{"compound": "intermetallic TiNb2Mn3", "space_group": "P4/mmm, no. 123", "system": "-1% [100] uniaxial strain", "method": "SevenNet-l3i5 (machine-learned potential)", "energy relative to the unstrained cell [meV/atom]": 0.622, "uniaxial stress, positive in tension [GPa]": -1.442}
{"compound": "wurtzite CdSe", "system": "-1.5% equibiaxial strain in (11-20)", "method": "PET-OMat-S (machine-learned potential)", "energy relative to the unstrained cell [meV/atom]": 2.846, "mean in-plane stress, positive in tension [GPa]": -1.004}
{"compound": "YInAl2N4", "space_group": "I-4", "system": "+4.5% biaxial strain in the (001) plane, other dimensions held", "method": "PET-OMAD-S+D3(BJ) (machine-learned potential)", "energy relative to the unstrained cell [meV/atom]": 52.87, "mean in-plane stress, positive in tension [GPa]": 13.23}
{"compound": "Ta6Te3S", "space_group": "Amm2, no. 38", "system": "-3% axial strain along [010] at fixed cross-section", "method": "rVV10", "remark": "doubtful", "energy relative to the unstrained cell [meV/atom]": 14.10}
{"compound": "SrAlGaB2O7", "space_group": "R3, no. 146", "system": "-1.5% equibiaxial strain in (0001)", "method": "MACE-MPA-0 (machine-learned potential)", "energy relative to the unstrained cell [meV/atom]": 3.652, "mean in-plane stress, positive in tension [GPa]": -2.674}
{"compound": "Rb3NbSeTe3", "space_group": "R3m, no. 160", "system": "+2.4% equibiaxial strain in (0001)", "method": "r2SCAN", "energy relative to the unstrained cell [meV/atom]": 2.826, "mean in-plane stress, positive in tension [GPa]": 0.440}
{"compound": "CdGeAsSb", "space_group": "Cc, no. 9", "system": "-1% equibiaxial strain in (100)", "method": "PBEsol", "energy relative to the unstrained cell [meV/atom]": 1.810, "mean in-plane stress, positive in tension [GPa]": -1.052}
{"compound": "C49 TiSi2", "space_group": "Cmcm", "system": "+3% uniaxial strain along [001]", "method": "PET-OMat-S (machine-learned potential)", "energy relative to the unstrained cell [meV/atom]": 8.495, "uniaxial stress, positive in tension [GPa]": 6.286}
{"compound": "cubic HgTe", "space_group": "F-43m, no. 216", "system": "+2.4% equibiaxial strain in (001)", "method": "CAM-B3LYP", "remark": "doubtful: the run may have ended in a false, metastable or unconverged electronic or spin state", "energy relative to the unstrained cell [meV/atom]": 15.87, "mean in-plane stress, positive in tension [GPa]": 1.014}
{"compound": "HfTi2S6", "space_group": "P-31m", "system": "-0.5% biaxial strain in the (0001) plane", "method": "vdW-DF-cx", "energy relative to the unstrained cell [meV/atom]": 0.565, "mean in-plane stress, positive in tension [GPa]": -0.938}
{"compound": "AlB2P2As", "space_group": "I-4m2, no. 119", "system": "+3% (100) biaxial strain, out-of-plane dimension fixed", "method": "PET-OMat-S (machine-learned potential)", "energy relative to the unstrained cell [meV/atom]": 24.77, "mean in-plane stress, positive in tension [GPa]": 8.123}
{"compound": "VGe2 (vanadium germanide)", "space_group": "I4/mmm, no. 139", "system": "[001]–[110] shear strain: +3.6%", "method": "PET-MAD-S 1.6 (machine-learned potential)", "energy relative to the unstrained cell [meV/atom]": 9.164, "shear stress [GPa]": 5.623}
{"compound": "ZnIn2Se4 (zinc indium selenide)", "space_group": "P-42m, no. 111", "system": "+2% equibiaxial strain in (001)", "method": "optB88-vdW+U", "energy relative to the unstrained cell [meV/atom]": 2.874, "mean in-plane stress, positive in tension [GPa]": 0.867}
{"compound": "MoSbBi", "space_group": "I4/mmm", "system": "+1.5% biaxial strain in the (001) plane", "method": "r²SCAN+D3(BJ)", "energy relative to the unstrained cell [meV/atom]": 3.844, "mean in-plane stress, positive in tension [GPa]": 1.749}
{"compound": "CdGaSbS", "space_group": "R3m", "system": "-2.4% biaxial strain in the (11-20) plane", "method": "PET-MAD-S 1.6 (machine-learned potential)", "energy relative to the unstrained cell [meV/atom]": 9.921, "mean in-plane stress, positive in tension [GPa]": -2.516}
{"compound": "laitakarite (Bi4Se3)", "space_group": "R-3m", "system": "-4.5% uniaxial strain along [1-100], other dimensions held", "method": "GFN1-xTB (tight binding)", "energy relative to the unstrained cell [meV/atom]": 25.80, "uniaxial stress, positive in tension [GPa]": -6.992}
{"compound": "InGaB2N4", "space_group": "I-42m, no. 121", "system": "-0.8% [001] uniaxial strain", "method": "r2SCAN", "energy relative to the unstrained cell [meV/atom]": 0.685, "uniaxial stress, positive in tension [GPa]": -2.801}
{"compound": "Mg2Cd3S5 (magnesium cadmium sulfide)", "space_group": "R3m, no. 160", "system": "+1.5% (0001) biaxial strain, out-of-plane dimension fixed", "method": "PBEsol", "energy relative to the unstrained cell [meV/atom]": 4.482, "mean in-plane stress, positive in tension [GPa]": 1.951}
{"compound": "LiYCl4 (lithium yttrium chloride)", "space_group": "C2/m, no. 12", "system": "-1% [010] uniaxial strain", "method": "r²SCAN+D3(BJ)", "energy relative to the unstrained cell [meV/atom]": 0.406, "uniaxial stress, positive in tension [GPa]": -0.524}
{"compound": "tetragonal BaMoO4", "system": "+0.8% [100] uniaxial strain", "method": "SevenNet-0 (machine-learned potential)", "energy relative to the unstrained cell [meV/atom]": 0.158, "uniaxial stress, positive in tension [GPa]": 0.367}
{"compound": "AlAs", "space_group": "P42/mnm", "system": "-2.4% uniaxial strain along [110]", "method": "PET-OMat-S (machine-learned potential)", "energy relative to the unstrained cell [meV/atom]": 3.133, "uniaxial stress, positive in tension [GPa]": -1.630}
{"compound": "CaPtAs2O8", "space_group": "C2/m, no. 12", "system": "-1% equibiaxial strain in (001)", "method": "r2SCAN", "energy relative to the unstrained cell [meV/atom]": 1.031, "mean in-plane stress, positive in tension [GPa]": -1.284}
{"compound": "Sc5Al2N7 (scandium aluminum nitride)", "space_group": "R-3m, no. 166", "system": "+1% equibiaxial strain in (0001)", "method": "PBEsol", "energy relative to the unstrained cell [meV/atom]": 3.347, "mean in-plane stress, positive in tension [GPa]": 5.101}
{"compound": "SrCu2O2 (strontium copper oxide)", "space_group": "I41/amd, no. 141", "system": "+1.6% axial strain along [110] at fixed cross-section", "method": "r²SCAN+D4", "energy relative to the unstrained cell [meV/atom]": 1.120, "uniaxial stress, positive in tension [GPa]": 1.531}
{"compound": "Hf3S3SeTe2", "space_group": "P31m, no. 157", "system": "[11-20]–[0001] shear strain: +3.38%", "method": "r²SCAN+D3(BJ)", "energy relative to the unstrained cell [meV/atom]": 0.790, "shear stress [GPa]": 0.274}
{"compound": "SrZnO2 (strontium zinc oxide)", "space_group": "R-3m, no. 166", "system": "+2% (10-10) biaxial strain, out-of-plane dimension fixed", "method": "SevenNet-0 (machine-learned potential)", "energy relative to the unstrained cell [meV/atom]": 6.886, "mean in-plane stress, positive in tension [GPa]": 2.685}
{"compound": "AlSb", "space_group": "F-43m", "system": "-2% biaxial strain in the (111) plane", "method": "PBEsol+SOC", "energy relative to the unstrained cell [meV/atom]": 8.817, "mean in-plane stress, positive in tension [GPa]": -2.436}
{"compound": "Ga2Se2Te", "space_group": "I41md, no. 109", "system": "+3% equibiaxial strain in (100)", "method": "r2SCAN", "energy relative to the unstrained cell [meV/atom]": 9.297, "mean in-plane stress, positive in tension [GPa]": 1.635}
{"compound": "wurtzite CdS", "space_group": "P63mc, no. 186", "system": "+1% [0001] uniaxial strain", "method": "PBEsol", "energy relative to the unstrained cell [meV/atom]": 0.509, "uniaxial stress, positive in tension [GPa]": 0.667}
{"compound": "Au3Cu", "space_group": "Pm-3m", "system": "+3.6% shear strain between [110] and [001]", "method": "HISS", "energy relative to the unstrained cell [meV/atom]": 2.147, "shear stress [GPa]": 1.451}
{"compound": "Ga2At3", "space_group": "I41/amd, no. 141", "system": "+1.5% (110) biaxial strain, out-of-plane dimension fixed", "method": "SCAN+rVV10", "energy relative to the unstrained cell [meV/atom]": 1.723, "mean in-plane stress, positive in tension [GPa]": 0.691}
{"compound": "β-Ga2O3", "space_group": "C2/m", "system": "-3% biaxial strain in the (001) plane", "method": "r2SCAN", "energy relative to the unstrained cell [meV/atom]": 20.55, "mean in-plane stress, positive in tension [GPa]": -9.666}